Simulation summary

Compound, Space group, Functional, Calculated E_gap [eV]
Mg5TeSe4, Immm, DFT-PBEsol, 0.89
ZrTi3C4, Pm-3m, HISS+SOC, 0.00